Crystal  Case  Functional  Remark  Initial-state Zn 1s binding energy relative to the average for zinc in the defect-free film [eV]  Initial-state Zn 1s core-level binding energy shift relative to the same atom in the defect-free structure [eV]
In-Zn-O in the amorphous phase (In:Zn at. ratio 1:2)  Zn atom (bonded to 4 O; 3.87 Å from the defect) at an O vacancy holding one H (charge +1; as H on metal; the missing O was bonded to 1 In and 3 Zn; nearest metals Zn at 1.9 Å, Zn at 1.9 Å, In at 2.4 Å, Zn at 2.8 Å and In at 3.0 Å)  DFT-r2SCAN  not checked against measurements; a learned potential made the glass; includes a lasting rearrangement of the glass; without the cell's charged background, about 0.2 eV higher per unit of positive charge; with the core hole its sign may differ  -0.02  -0.01